First-principles data

When Hf on Si's site near the interface of orthorhombic Hf0.5Zr0.5O2(100) on amorphous SiO2 (6.0 Å into the amorphous SiO2 from interface 2, at a site bonded to 4 O) is calculated with r²SCAN (remark: one site in one model; shallow levels aren't counted), the stable charge across the gap of orthorhombic Hf0.5Zr0.5O2 is 0.00 e.